Calculated properties

* W2Si3Ge in Amm2: PBEsol density of states within about 0.2 eV of the Fermi energy 0.115 states/eV per atom
* SnGe3S4 in Pmmm, at 0.5 GPa: LDA density of states within about 0.2 eV of the Fermi energy 0.038 states/eV per atom
* Hf4BP3 in Pm-3m: LDA (VWN) density of states within about 0.2 eV of the Fermi energy 0.369 states/eV per atom
* InGaAs2 in Cmmm: r²SCAN+D3(BJ) density of states within about 0.2 eV of the Fermi energy 0.486 states/eV per atom
* barium strontium iron oxide (Ba2SrFeO6) in I4/m: r2SCAN density of states within about 0.2 eV of the Fermi energy 0.453 states/eV per atom, spin polarisation in the vicinity of the Fermi level -99.97 %, largest single-site spin moment (m_max) 2.495 μB
* Ta2AuAl in I4/mmm: LDA density of states within about 0.2 eV of the Fermi energy 0.577 states/eV per atom, average vF 4.605 10⁵ m/s
* Ni5Ag4 in I4/mmm, on the lattice of Pd5Ag4: PBEsol density of states within about 0.2 eV of the Fermi energy 1.400 states/eV per atom, spin polarisation in the vicinity of the Fermi level -72.47 %, largest single-site spin moment (m_max) 0.563 μB
* Pb2FeBiO6 in Fm-3m: r2SCAN density of states within about 0.2 eV of the Fermi energy 0.069 states/eV per atom, spin polarisation in the vicinity of the Fermi level 45.07 %
* Ge3Se2S in Amm2: r²SCAN+rVV10 density of states within about 0.2 eV of the Fermi energy 0.068 states/eV per atom
* nickel silicide (Ni7Si) in Fm-3m, +1.2% uniaxial strain along [111]: r2SCAN density of states within about 0.2 eV of the Fermi energy 0.907 states/eV per atom, spin polarisation in the vicinity of the Fermi level -59.31 %, largest single-site spin moment (m_max) 0.793 μB
* Pd2Si in P-62m, -3% biaxial strain in the (11-20) plane: LDA density of states within about 0.2 eV of the Fermi energy 0.201 states/eV per atom
* titanium phosphide (TiP) in Fm-3m: rev-vdW-DF2 density of states within about 0.2 eV of the Fermi energy 0.657 states/eV per atom, average vF 5.106 10⁵ m/s
* Nb3Cr2Mo4 intermetallic in P-3m1: PBEsol (remark: doubtful) density of states within about 0.2 eV of the Fermi energy 0.623 states/eV per atom
* Al2PdIr2MnTi2 in P-4m2, +1.6% biaxial strain in the (001) plane: optB88-vdW density of states within about 0.2 eV of the Fermi energy 0.361 states/eV per atom
* Ta2Nb7 in C2/m, at 2 GPa: r²SCAN+rVV10 density of states within about 0.2 eV of the Fermi energy 1.349 states/eV per atom
* GdCoPbSi2 in Aem2: BEEF-vdW density of states within about 0.2 eV of the Fermi energy 0.461 states/eV per atom, spin polarisation in the vicinity of the Fermi level -9.73 %, largest single-site spin moment (m_max) 6.712 μB
* niobium nickel silicide (NbNiSi3) in Cmmm, -1.6% uniaxial strain along [001]: r²SCAN+rVV10 density of states within about 0.2 eV of the Fermi energy 0.479 states/eV per atom, E(ε) − E(0) 2.364 meV per atom, applied uniaxial stress (σ > 0 for tension) -3.276 GPa
* TaCoNi2Si5 in Imm2: LDA density of states within about 0.2 eV of the Fermi energy 0.317 states/eV per atom
* SbAlPAs in Pmm2: rVV10 density of states within about 0.2 eV of the Fermi energy 0.248 states/eV per atom
* hafnium molybdenum nitride (Hf4MoN4) in I4/m, on the lattice of Hf4ZrN4: r²SCAN+SOC density of states within about 0.2 eV of the Fermi energy 0.262 states/eV per atom
* V3Nb5 intermetallic in P4/mmm: PBEsol density of states within about 0.2 eV of the Fermi energy 1.630 states/eV per atom
* WNb2Ge2Si4 in C2/m: WC density of states within about 0.2 eV of the Fermi energy 0.275 states/eV per atom
* Nb5Mn4Ru intermetallic in P4/mmm, +1% biaxial strain in the (001) plane: r2SCAN (remark: doubtful: the average over energy may be far from the value at the Fermi level itself, and can even change the other way) density of states within about 0.2 eV of the Fermi energy 0.413 states/eV per atom
* PdNiInSn intermetallic in P4mm: SOGGA density of states within about 0.2 eV of the Fermi energy 0.373 states/eV per atom, average vF 6.575 10⁵ m/s
* Ni3Pd2PtMnFe in Pm, at 1.5 GPa: HSE06 (remark: doubtful: the cell isn't fully relaxed) density of states within about 0.2 eV of the Fermi energy 0.364 states/eV per atom, spin polarisation in the vicinity of the Fermi level -35.63 %, largest single-site spin moment (m_max) 4.238 μB
* CrB-type VB in Cmcm, -3% uniaxial strain along [010]: PBEsol density of states within about 0.2 eV of the Fermi energy 0.289 states/eV per atom, average vF 3.882 10⁵ m/s, E(ε) − E(0) 17.50 meV per atom, applied uniaxial stress (σ > 0 for tension) -21.48 GPa
* V4C2GaSn in P-6m2: AM05 density of states within about 0.2 eV of the Fermi energy 0.640 states/eV per atom
* Ti2Ag intermetallic in I4/mmm: r2SCAN density of states within about 0.2 eV of the Fermi energy 0.590 states/eV per atom, average vF 3.686 10⁵ m/s
* MgHgPt3Si in R3m: optB86b-vdW density of states within about 0.2 eV of the Fermi energy 0.192 states/eV per atom
* Nb2Mo2AgCu3 intermetallic in P4mm, +1.6% biaxial strain in the (001) plane: TM density of states within about 0.2 eV of the Fermi energy 0.774 states/eV per atom
* uranium rhenium boride (UReB3) in P6_3/mmc, +1.6% uniaxial strain along [11-20]: PBEsol density of states within about 0.2 eV of the Fermi energy 0.720 states/eV per atom, E(ε) − E(0) 4.751 meV per atom, applied uniaxial stress (σ > 0 for tension) 8.223 GPa
* MoZrS2Te2 in P-6m2: optPBE-vdW density of states within about 0.2 eV of the Fermi energy 0.646 states/eV per atom